L12 PdAu3, -3% uniaxial deformation along [001] / DFT-PBEsol (remark: without LO-TO splitting) / ω_max(Γ) 179 cm⁻¹